DFT results

six-coordinated surface site of GaF3(01-12), reaction Ga* + F* + Sn(acac)2(g) → Ga(acac)* + SnF(acac)(g) at a top Ga atom (originally bonded to 6 F), A = 2.01 nm² per surface cell | rev-vdW-DF2//r2SCAN+rVV10 (remark: not checked against measurements) | reaction energy of the ligand's uptake -1.28 eV
bare amorphous Al2O3, reaction Al(CH3COO)2* + CH3COOH(g) → Al(CH3COO)3* + H* (on O) at a top Al atom (originally bonded to 3 O), 1.11 nm² cell | rev-vdW-DF2//r2SCAN+rVV10 (remark: not checked against measurements; one patch of a glass that a learned potential made) | reaction energy of the ligand's uptake -1.30 eV
SiO2(101) (α-cristobalite) with 4.9 F nm⁻², reaction Si* + F* + CH4(g) → Si(CH3)* + HF(g) at a top Si atom (originally bonded to 3 O and 1 F), A = 1.63 nm² per surface cell | rev-vdW-DF2//r2SCAN+rVV10 (remark: not checked against measurements) | reaction energy of the ligand's uptake 1.29 eV
ZnF2(110) surface, reaction Zn* + NH3(g) → Zn(NH3)* at a top Zn atom (originally bonded to 5 F), A = 1.65 nm² per surface cell | rev-vdW-DF2//r2SCAN+rVV10 (remark: not checked against measurements) | reaction energy of the ligand's uptake -1.49 eV
F-covered monoclinic HfO2(-111), 18.3 F atoms/nm², reaction Hf* + CH3CN(g) → Hf(CH3CN)* at a top Hf atom (originally bonded to already come out onto the surface, 6.3 Å from its site, and has 6 F), with surface reconstruction, 1.31 nm² surface cell | RPBE//r2SCAN+rVV10 (remark: not checked against measurements; the surface has many rebuilt forms, and lower ones may exist; the surface is metastable, as it has a lower form) | reaction energy of the ligand's uptake 0.32 eV
F-covered monoclinic HfO2(-111), 18.3 F atoms/nm², reaction Hf(HCOO)2* + F* + HCOOH(g) → Hf(HCOO)3* + HF(g) at a top Hf atom (originally bonded to already come out onto the surface, 6.3 Å from its site, and has 6 F), with surface reconstruction, 1.31 nm² surface cell | HSE06-D3(BJ)//r2SCAN+rVV10 (remark: not checked against measurements; the surface has many rebuilt forms, and lower ones may exist; the surface is metastable, as it has a lower form) | reaction energy of the ligand's uptake 0.01 eV
bare (010) surface of β-Ga2O3, reaction Ga(CF3COO)* + CF3COOH(g) → Ga(CF3COO)2* + H* (on O) at a top Ga atom (originally bonded to 3 O), A = 1.37 nm² per surface cell | RPBE//r2SCAN+rVV10 (remark: not checked against measurements; a state may be metastable; the surface is metastable, as it has a lower form) | reaction energy of the ligand's uptake -1.57 eV
HfF4(100) surface, reaction Hf(HCOO)2* + F* + HCOOH(g) → Hf(HCOO)3* + HF(g) at a top Hf atom (originally bonded to 6 F), A = 1.52 nm² per surface cell | RPBE//r2SCAN+rVV10 (remark: not checked against measurements) | reaction energy of the ligand's uptake 0.38 eV
α-AlF3(11-20), reaction Al(hfac)* + F* + Hhfac(g) → Al(hfac)2* + HF(g) at a top Al atom (originally bonded to 5 F), A = 1.39 nm² per surface cell | r2SCAN+rVV10 (remark: not checked against measurements; a state may be metastable) | reaction energy of the ligand's uptake -0.58 eV
adsorbate-free In2O3(111) (bixbyite), reaction In* + CH3OH(g) → In(OCH3)* + H* (on O) at a top In atom (originally bonded to 5 O), A = 1.78 nm² per surface cell | HSE06-D3(BJ)//r2SCAN+rVV10 (remark: not checked against measurements; a state may be metastable) | reaction energy of the ligand's uptake -0.72 eV
LaF3(0001) surface, reaction LaBr2* + F* + HBr(g) → LaBr3* + HF(g) at a top La atom (originally bonded to 9 F), A = 1.33 nm² per surface cell | rev-vdW-DF2//r2SCAN+rVV10 (remark: not checked against measurements) | reaction energy of the ligand's uptake -0.09 eV
bare r-SnO2(110) (r = rutile), reaction Sn(CF3COO)2* + CF3COOH(g) → Sn(CF3COO)3* + H* (on O) at a top Sn atom (originally bonded to 5 O), A = 1.29 nm² per surface cell | RPBE//r2SCAN+rVV10 (remark: not checked against measurements; a state may be metastable; sensitive to the slab's thickness) | reaction energy of the ligand's uptake -0.19 eV